{"formula": "Ti4Ru5Al(101) slab", "sg": "P4/mmm, #123", "case": "11.9 Å thick film", "xc": "vdW-DF3-opt1", "remark": "doubtful: it includes the strain energy of another functional's geometry", "surface energy [J/m²]": 3.22}
{"formula": "Cu6InO8Cl", "sg": "Fm-3m", "case": "neutral He interstitial, 32-atom cell", "xc": "r²SCAN", "maximum host-atom displacement Δr_max [angstrom]": 0.623}